{"compound": "EuScZn4", "space_group": "Pmmm", "method": "hybrid DFT (HSE06)", "energy of formation [eV per atom]": -0.25}
{"compound": "Ti3MoNi2", "space_group": "P4/mmm", "method": "hybrid DFT (HSE06)", "density of states within about 0.2 eV of the Fermi level [states/eV per atom]": 0.695}
{"compound": "tetragonal KNa4CuO2Se", "space_group": "P4/mmm, #123", "system": "uniaxial strain ε = -1.5% along [001]", "method": "DFT (PBEsol)", "static permittivity": 7.9}
{"compound": "rhombohedral TiSHI", "space_group": "R3m, #160", "method": "PET-OMat-S+D3(BJ) (machine-learned potential)", "bulk modulus [GPa]": 56}
{"compound": "ZrVSe2Te2", "space_group": "P3m1", "method": "r²SCAN+rVV10", "lowest optical phonon at the zone centre (negative if imaginary) [cm⁻¹]": 19.30}
{"compound": "AuSeCl", "space_group": "P-1", "system": "on the lattice of AuSCl", "method": "r²SCAN+D3(BJ)", "remark": "without LO-TO splitting", "top optical phonon [cm⁻¹]": 342}
{"compound": "Ti2VMo9", "space_group": "Immm", "method": "DFT (r2SCAN)", "volume [Å³ per atom]": 15.4}
{"compound": "orthorhombic Hf4Nb4InSn", "space_group": "Cmmm, #65", "method": "mBEEF", "density of states within about 0.2 eV of the Fermi level [states/eV per atom]": 0.836}
{"compound": "rhombohedral ordered Cs1.5Li1.5P", "space_group": "R-3m, #166", "method": "SCAN+rVV10", "energy of formation [eV per atom]": -0.57}
{"compound": "tetragonal MgSc2In", "space_group": "P4/mmm, #123", "method": "hybrid DFT (HSE06)", "elastic constant C13 [GPa]": 49.40, "elastic constant C33 [GPa]": 93.00, "elastic constant C44 [GPa]": 61.61, "Poisson's ratio (Hill average)": 0.221, "longitudinal speed of sound in a polycrystal [km/s]": 5.351, "transverse speed of sound in a polycrystal [km/s]": 3.201}
{"compound": "tetragonal CsSrP", "space_group": "P4/nmm, #129", "method": "SCAN+rVV10", "energy of formation [eV per atom]": -0.91}
{"compound": "rhombohedral In3Al2AsSb4", "space_group": "R3m, #160", "system": "at 2 GPa", "method": "hybrid DFT (HSE06)", "volume [Å³ per atom]": 30.2}
{"compound": "rhombohedral In3Se", "space_group": "R-3m, #166", "method": "PBEsol+D3(BJ)", "remark": "doubtful: it includes the strain energy of another functional's geometry", "energy of formation [eV per atom]": -0.16}
{"compound": "cubic sodium antimonide", "method": "hybrid DFT (HSE06)", "lattice constant a [Å]": 7.484, "density [g/cm³]": 3.022, "mean distance to the nearest neighbour [Å]": 3.241, "mean distance from Na to its 8 nearest neighbours [Å]": 3.241, "observed": "Na3Sb (hexagonal, P63/mmc): density 2.67 g/cm³ (calculated density)"}
{"compound": "K2CaSnS4", "space_group": "P2/m", "method": "hybrid DFT (HSE06)", "density [g/cm³]": 3.004, "mean distance to the nearest neighbour [Å]": 2.759, "lattice constant a [Å]": 6.939, "lattice constant b [Å]": 3.983, "lattice constant c [Å]": 7.649, "β of the conventional cell [°]": 107.2}
{"compound": "hexagonal KBC", "space_group": "P-6m2, #187", "method": "PET-OMAD-S (machine-learned potential)", "elastic constant C44 [GPa]": 62.12, "Poisson's ratio (Hill average)": 0.140, "longitudinal speed of sound in a polycrystal [km/s]": 9.142, "transverse speed of sound in a polycrystal [km/s]": 5.913, "elastic Debye temperature [K]": 860.5}